Simulation summary

InSn [P4/mmm, #123]
functional: RPA@r2SCAN
formation energy from the elements: 0.07 eV per atom

CsAgOsO4 [I-4]
functional: SCAN+rVV10
remark: doubtful: it includes the strain energy of another functional's geometry
formation energy from the elements: -0.97 eV per atom

NbZn2Al [P4/mmm, #123]
functional: RPA@r2SCAN
formation energy from the elements: -0.30 eV per atom

CuCoP [F-43m, #216]
functional: RPA@PBEsol
remark: doubtful: it includes the strain energy of another functional's geometry
formation energy from the elements: -0.11 eV per atom

Cs2As2TeSSe4 [P1, #1]
functional: DFT-PBEsol
formation energy from the elements: -0.43 eV per atom

MgRuNiAl [F-43m, #216]
functional: hybrid DFT (HSE06)
formation energy from the elements: -0.48 eV per atom

Hf3SnS8 [P2, #3]
functional: MS-B86bl
formation energy from the elements: -1.08 eV per atom

HfIrAu2 [P4/mmm, #123]
functional: rev-vdW-DF2
formation energy from the elements: -0.42 eV per atom

CuInCl4 [I-4, #82]
functional: DFT (r2SCAN)
formation energy from the elements: -1.07 eV per atom

CaMgBiCl [R-3m, #166]
functional: PBEsol+D3
formation energy from the elements: -1.37 eV per atom

Sc2Cl2I3Br [P1, #1]
functional: HSE06+D3(BJ)
formation energy from the elements: -2.05 eV per atom

LiZrRhPb [F-43m, #216]
functional: BEEF-vdW
formation energy from the elements: -0.48 eV per atom

Ba2Fe2OSe2F2 [I4/mmm, #139]
functional: optB88-vdW
formation energy from the elements: -2.16 eV per atom

Ge2TeSe6 [C2/m, #12]
functional: hybrid DFT (HSE06)
remark: doubtful: it includes the strain energy of another functional's geometry
formation energy from the elements: -0.05 eV per atom

IrAu3 [I4/mmm, #139]
functional: DFT (LDA)
remark: doubtful: it includes the strain energy of another functional's geometry
formation energy from the elements: 0.40 eV per atom

CdIn4Sb4S [R3m]
functional: hybrid DFT (HSE06)
formation energy from the elements: -0.30 eV per atom

BaPt2B2C [I4/mmm, #139]
functional: DFT (r2SCAN)
formation energy from the elements: -0.46 eV per atom

La5LuIn2N2 [I4/mmm]
functional: DFT (LDA)
formation energy from the elements: -1.02 eV per atom

ordered Ba0.5Sr0.5Si2 [F-43m, #216]
functional: DFT (r2SCAN)
formation energy from the elements: -0.23 eV per atom

Y3HfZn4 [P4/mmm]
functional: r2SCAN+SOC
formation energy from the elements: -0.33 eV per atom

Al5N3PAs [Imm2, #44]
functional: PET-OMAD-S (machine-learned potential)
formation energy from the elements: -0.84 eV per atom

BaRuSb [P4/nmm, #129]
functional: MACE-MPA-0 (machine-learned potential)
formation energy from the elements: -0.47 eV per atom

In3Al2As4Sb [Imm2]
functional: hybrid DFT (HSE06)
formation energy from the elements: -0.39 eV per atom

ZrRuRhGa [F-43m]
functional: MS0
formation energy from the elements: -0.87 eV per atom

B4As3P [Cm, #8]
functional: MS-B86bl
formation energy from the elements: -0.16 eV per atom

HfNbSe2Te2 [P-3m1, #164]
functional: r2SCAN+D3(BJ)
formation energy from the elements: -0.89 eV per atom

scheelite SrWO4 [I41/a, #88]
functional: optPBE-vdW
formation energy from the elements: -2.91 eV per atom
lab value: formation enthalpy -2.84 eV/atom (298 K)

ordered NaBr0.75I0.25 [Pm-3m, #221]
functional: DFT-PBEsol
formation energy from the elements: -1.59 eV per atom

LuPdAs [Pnma, #62]
functional: DFT (r2SCAN)
formation energy from the elements: -1.26 eV per atom

MgZr3 [P63/mmc, #194]
functional: SG4
formation energy from the elements: 0.04 eV per atom

Ca2In4S5O3 [Cm, #8]
functional: SOGGA
remark: doubtful: it includes the strain energy of another functional's geometry
formation energy from the elements: -1.32 eV per atom

CaAl2S4 [I422, #97]
functional: DFT (r2SCAN)
formation energy from the elements: -1.61 eV per atom